Compound  Space group  Functional  Result
TaI₂Cl₂  Immm, orthorhombic  r2SCAN+rVV10 with independent particles and HSE06's gap, at long wavelengths  IPA birefringence Δn(0) in the static limit 0.234; zero-frequency IPA refractive index n(0) 2.39
In₂SnI₄  Cmmm, orthorhombic  r2SCAN+rVV10 with independent particles and HSE06's gap, at long wavelengths  IPA birefringence Δn(0) in the static limit 0.029; zero-frequency IPA refractive index n(0) 2.55
Sr3(BO3)2  R-3c  r2SCAN+rVV10 with independent particles and HSE06's gap, at long wavelengths  IPA birefringence Δn(0) in the static limit 0.084; zero-frequency IPA refractive index n(0) 1.70
GaSn₂Br₅  P1̄, triclinic  r2SCAN+rVV10 with independent particles and HSE06's gap, at long wavelengths  IPA birefringence Δn(0) in the static limit 0.054; zero-frequency IPA refractive index n(0) 2.40
Cs₅Hg₆Sn₅F₂₉  P2/m, monoclinic  r2SCAN with independent particles and HSE06's gap, at long wavelengths  IPA birefringence Δn(0) in the static limit 0.309; zero-frequency IPA refractive index n(0) 1.71
KAsP2O8  P-3  r2SCAN with independent particles and HSE06's gap, at long wavelengths  IPA birefringence Δn(0) in the static limit 0.047; zero-frequency IPA refractive index n(0) 1.64
Si2P4O3F2  P-1  r2SCAN+rVV10 with independent particles and HSE06's gap, at long wavelengths  IPA birefringence Δn(0) in the static limit 0.506; zero-frequency IPA refractive index n(0) 2.34
LaOBr₂  C2/m, monoclinic  r2SCAN+rVV10 with independent particles and HSE06's gap, at long wavelengths  IPA birefringence Δn(0) in the static limit 0.564; zero-frequency IPA refractive index n(0) 2.13
LuWSe₂Br₃  C2, monoclinic  r2SCAN+rVV10 with independent particles and HSE06's gap, at long wavelengths  IPA birefringence Δn(0) in the static limit 0.372; zero-frequency IPA refractive index n(0) 2.51
Rb₃TeF  Pm3̄m, cubic  r2SCAN with independent particles and HSE06's gap, at long wavelengths  IPA birefringence Δn(0) in the static limit 0.000; zero-frequency IPA refractive index n(0) 1.90
In₂Nb₃Br₉  C2/m, monoclinic  r2SCAN+rVV10 with independent particles and HSE06's gap, at long wavelengths  IPA birefringence Δn(0) in the static limit 0.023; zero-frequency IPA refractive index n(0) 2.75
delafossite copper indium oxide  R3̄m, rhombohedral  r2SCAN+rVV10 with independent particles and HSE06's gap, at long wavelengths  IPA birefringence Δn(0) in the static limit 0.163; zero-frequency IPA refractive index n(0) 2.08
Sr3NbSb3O  Pnma  r2SCAN+rVV10 with independent particles and HSE06's gap, at long wavelengths  IPA birefringence Δn(0) in the static limit 0.518; zero-frequency IPA refractive index n(0) 3.07
BaSn₂S₅  Fd3̄m, cubic  r2SCAN+rVV10 with independent particles and HSE06's gap, at long wavelengths  IPA birefringence Δn(0) in the static limit 0.000
KLiSe  P4/nmm, tetragonal  r2SCAN with independent particles and HSE06's gap, at long wavelengths  IPA birefringence Δn(0) in the static limit 0.013; zero-frequency IPA refractive index n(0) 1.97
K₃CuAu₂As₂  C2/m, monoclinic  r2SCAN+rVV10 with independent particles and HSE06's gap, at long wavelengths  IPA birefringence Δn(0) in the static limit 0.386; zero-frequency IPA refractive index n(0) 2.91
Ba3B2S6  R-3c  r2SCAN+rVV10 with independent particles and HSE06's gap, at long wavelengths  IPA birefringence Δn(0) in the static limit 0.288; zero-frequency IPA refractive index n(0) 2.11
Hg₂Mo₂O₇  P1̄, triclinic  r2SCAN with independent particles and HSE06's gap, at long wavelengths  IPA birefringence Δn(0) in the static limit 0.341; zero-frequency IPA refractive index n(0) 2.16
Cs₂PoI₆  Fm3̄m, cubic  r2SCAN+rVV10 with independent particles and r2SCAN+rVV10's gap, at long wavelengths  IPA birefringence Δn(0) in the static limit 0.000; zero-frequency IPA refractive index n(0) 2.48
ordered Hf₀.₅Zr₀.₅O₂  P2₁/c, monoclinic  r2SCAN with independent particles and HSE06's gap, at long wavelengths  IPA birefringence Δn(0) in the static limit 0.111; zero-frequency IPA refractive index n(0) 2.04
g-carbon nitride  P6̄m2, hexagonal  r2SCAN+rVV10 with independent particles and HSE06's gap, at long wavelengths  IPA birefringence Δn(0) in the static limit 0.705; zero-frequency IPA refractive index n(0) 2.12
Ga₃Nb₃Si₂O₁₃  P6̄2m, hexagonal  r2SCAN with independent particles and HSE06's gap, at long wavelengths  IPA birefringence Δn(0) in the static limit 0.156; zero-frequency IPA refractive index n(0) 2.29
ScSBr  P4₂/mmc, tetragonal  r2SCAN with independent particles and HSE06's gap, at long wavelengths  IPA birefringence Δn(0) in the static limit 0.113; zero-frequency IPA refractive index n(0) 2.29
ZnIn2Te4  I-4  r2SCAN+rVV10 with independent particles and HSE06's gap, at long wavelengths  IPA birefringence Δn(0) in the static limit 0.056; zero-frequency IPA refractive index n(0) 2.94